{"compound": "monoclinic ScSb3Se2Te4", "space_group": "Pm", "method": "rev-vdW-DF2", "computed band gap [eV]": 0.55}
{"compound": "monoclinic GeSi5N8", "space_group": "Pm", "method": "HSE06@PBE", "computed max. energy gap near EF [eV]": 5.456, "computed gap between the highest occupied and lowest unoccupied levels [eV]": 5.456}
{"compound": "hexagonal CeNiAs", "space_group": "P63/mmc", "system": "(11-20) surface plane, 6.1 Å thin film", "method": "PBEsol", "magnetic moment per atom [Bohr magnetons per atom]": 0.22}
{"compound": "L21 Ru2FeSi", "system": "(110) surface plane, 6.3 Å thin film", "method": "PBEsol", "workfunction [eV]": 4.69}